DFT results

Q: What does r²SCAN+SOC give for Hf3P2 in Pnma (r2SCAN structure, axes b < c < a)?
A: The specific Sharvin conductance, (001) plane is 0.232 ×10¹⁵ S/m², the specific Sharvin conductance, (100) plane is 0.227 ×10¹⁵ S/m², the specific Sharvin conductance, (010) plane is 0.223 ×10¹⁵ S/m², the specific Sharvin conductance, (110) plane is 0.225 ×10¹⁵ S/m², the specific Sharvin conductance, (101) plane is 0.236 ×10¹⁵ S/m² and the specific Sharvin conductance, (011) plane is 0.230 ×10¹⁵ S/m².

Task: estimate the rev-vdW-DF2 result for Ag2/MoS2 monolayer, freestanding, with 1 in 16 top S atoms vacant (most stable structure located, not reacted with the substrate) (remark: the same calculation in r2SCAN+rVV10 missed its lab check; a much lower form may have been missed; a cluster changed between flat and heaped in this method; the flat form isn't level).
Answer: E/atom above the bulk metal 1.06 eV and E_bind per atom, free-atom reference (positive = stable) 1.70 eV

Task: estimate the ωB97M-V//r²SCAN+rVV10 result for the reaction N-H* + Hf(MeCp)2Me(OMe) → N-Hf(MeCp)2(OMe)* + CH4 (Hf(MeCp)2Me(OMe) = methoxo(methyl)bis(methylcyclopentadienyl)hafnium) at a full inhibitor layer of butanal (bound by butanal → C4H8O*; 0.9 per nm²) on amorphous Si3N4 film surface with NH2 and NH site densities of 4.3 and 4.3 nm⁻², respectively (cell footprint 1.16 nm²) (remark: not checked against measurements; its edge-sharing tetrahedra may be unusually reactive; one patch of a glass that a learned potential made; the slab has a lower form).
Answer: ETS − E(separated reactants) -0.08 eV, activation barrier from the adsorbed state 1.17 eV, TS energy on the inhibited surface relative to that on the uninhibited surface, each at its best site -0.05 eV, ΔE_rxn (separated reactants → adsorbed products) -2.11 eV and energy of the separated products relative to the separated reactants -1.93 eV

Task: estimate the harmonic transition-state theory on optB88-vdW//rev-vdW-DF2 result for the reaction C6H6* → cyclo[CCHCHCHCHCH]* + H* on Mo(321) (remark: the same calculation in rev-vdW-DF2 missed its lab check on barriers).
Answer: log10 of the forward rate coefficient in s⁻¹ at 200 °C 4.7, log10 of the forward rate coefficient in s⁻¹ at 300 °C 6.2, log10 of the forward rate coefficient in s⁻¹ at 400 °C 7.3, log10 of the reverse rate constant in s⁻¹ at 300 °C, per site at unit coverages 3.8 and common logarithm of the reaction probability per molecule striking the surface from the gas at 300 °C 0.0

Task: estimate the rev-vdW-DF2 result for CH2NH2(ads) → CHNH2(ads) + H(ads) on Si-terminated TaSi2(10-12) (remark: not checked against measurements; the surface itself rearranges).
Answer: ΔE of reaction with adsorbates at infinite separation 0.36 eV

Task: estimate the r²SCAN+rVV10 result for one Sb adatom on free-standing monolayer h-BN with a Stone-Wales defect (at the site of strongest binding) (remark: the atom heals the defect).
Answer: z − z_mid, with z_mid the mid-plane of the sheet 3.48 Å, Sb Bader charge 0.02 e, Hirshfeld spin population of Sb, N↑ − N↓ 2.83 Bohr magnetons, net spin moment 3 Bohr magnetons, minimum Sb–N separation 3.50 Å and minimum Sb–B separation 3.71 Å

Q: What does r²SCAN on HSE06 geometries give for the complex formed by a C substitutional on O and a C substitutional on O in monoclinic HfO2 (charge -1, spin 1/2, on the O site with 4 Hf at a mean 2.20 Å and the O site with 3 Hf at a mean 2.08 Å, about C1 symmetry, nucleus: Hf with 6 O at 2.10 to 2.20 Å and 1 C at 2.35 Å, 2.93 Å from the atom with the most spin)?
A: The local spin population from Voronoi analysis is 0.060 electrons.

Q: What does DFT (PBEsol) give for wurtzite Ga0.75Sc0.25N with Lu on 8.33% of the cation sites (stress-free, one quasi-random Ga32Sc12Lu4N48 cell, uniform polarization reversal through the layered hexagonal structure) (remark: not checked against measurements)?
A: The ferroelectric switching barrier is 194.5 meV per formula unit, the energy difference between the reversed and initial states at fixed dopant positions is 6.5 meV per formula unit and the spontaneous polarisation along c, taken as half the switched charge is 114.7 μC cm⁻².